DFT results

## ZrTaSnSe<sub>2</sub>S<sub>4</sub>, sheet
MACE-MPA-0 (machine-learned potential) results
ΔE<sub>f</sub>: -0.92 eV/atom

## In6GaB2Al3Sb12 (P1)
PBEsol results
ΔE<sub>f</sub>: 0.09 eV/atom

## ZrHf<sub>5</sub>C<sub>5</sub>N (No. 8)
PBE results
ΔE<sub>f</sub>: -1.16 eV/atom

## TaSnSe<sub>2</sub>S<sub>2</sub> (No. 6), sheet, 1-layer slab
optB88-vdW results
remark: doubtful: it includes the strain energy of another functional's geometry
ΔE<sub>f</sub>: -0.59 eV/atom

## vulcanite (CuTe) (Pmmn), sheet, 1 layer
MACE-MPA-0 (machine-learned potential) results
remark: doubtful: it includes the strain energy of another functional's geometry
ΔE<sub>f</sub>: -0.07 eV/atom

## WMoSi<sub>4</sub> (No. 11)
PET-OMAD-S (machine-learned potential) results
ΔE<sub>f</sub>: -0.52 eV/atom

## Al<sub>5</sub>InP<sub>4</sub>As<sub>2</sub> (No. 8)
PET-MAD-S 1.6+D3(BJ) (machine-learned potential) results
ΔE<sub>f</sub>: -0.60 eV/atom

## AlIn2Ga9Se12 (P31m)
r2SCAN+D3(BJ) results
remark: doubtful: it includes the strain energy of another functional's geometry
ΔE<sub>f</sub>: -0.68 eV/atom